DFT results

* AlBiTe [Cmc2_1]: rSCAN near-Fermi-level density of states (DOS, window half-width ≈ 0.2 eV) 0.204 states/eV per atom
* Sr2Pd3CuBi4 [P-4m2]: HISS near-Fermi-level density of states (DOS, window half-width ≈ 0.2 eV) 0.377 states/eV per atom
* AuZn5 [P-62m]: GGA-PBEsol near-Fermi-level density of states (DOS, window half-width ≈ 0.2 eV) 0.169 states/eV per atom
* LiMgPtPb [F-43m]: WC near-Fermi-level density of states (DOS, window half-width ≈ 0.2 eV) 0.267 states/eV per atom, average band velocity magnitude at EF 9.555 10⁵ m/s
* Ti5WV4 [P4/mmm], pressurized to 4 GPa: GGA-PBEsol near-Fermi-level density of states (DOS, window half-width ≈ 0.2 eV) 1.984 states/eV per atom, modulus of rigidity (Hill average) 28.33 GPa, polycrystalline Young's modulus (Hill) 80.55 GPa, C11 214.7 GPa, C12 147.6 GPa, C13 152.0 GPa
* Y3SnN [Pm-3m]: r2SCAN meta-GGA (remark: doubtful: two programs disagree under PBEsol) near-Fermi-level density of states (DOS, window half-width ≈ 0.2 eV) 0.546 states/eV per atom
* Ti2WCu6 [P6/mmm]: SCAN+rVV10 near-Fermi-level density of states (DOS, window half-width ≈ 0.2 eV) 0.329 states/eV per atom
* W2Co3Ni3 [R32]: r2SCAN meta-GGA near-Fermi-level density of states (DOS, window half-width ≈ 0.2 eV) 0.655 states/eV per atom
* WIr4 [I4/m]: EV93 near-Fermi-level density of states (DOS, window half-width ≈ 0.2 eV) 0.850 states/eV per atom
* blue gold (AuIn2), (110)-plane biaxial strain: +3%: SCAN near-Fermi-level density of states (DOS, window half-width ≈ 0.2 eV) 0.316 states/eV per atom, average band velocity magnitude at EF 11.52 10⁵ m/s, strain energy 9.726 meV atom⁻¹, mean biaxial stress (tension positive) 3.104 GPa
* WNi8 [I4/mmm]: r2SCAN+rVV10 near-Fermi-level density of states (DOS, window half-width ≈ 0.2 eV) 1.168 states/eV per atom
* Zr2AgNiCu2In2 [P-4m2]: r2SCAN+rVV10 near-Fermi-level density of states (DOS, window half-width ≈ 0.2 eV) 0.243 states/eV per atom